* NiO (Fm-3m): RPBE static relative permittivity 27.2 [experiment: static permittivity 11.9 (bulk)]
* chalcopyrite As2SiZn: BLYP static relative permittivity 16.7
* wurtzite BeO (P63mc): B3LYP static relative permittivity 7.1 [experiment: static permittivity 6.5 (298 K)]
* Ba3ZnSb2O9 (P63/mmc): r2SCAN+D4 static relative permittivity 19.2 [experiment: static permittivity 13 (ceramic, at 7.7 GHz)]